Simulation summary

* platinum palladium selenide PtPdSe4 [No. 14]: HSE06@PBE theoretical E_gap 0.75 eV
* As2Te3 (arsenic telluride) [No. 12], 2D form, 3-layer stack: LDA theoretical E_gap 0.51 eV [experiment: bulk As2Te3 (monoclinic, C2/m): band gap 1.0 eV (0 K)]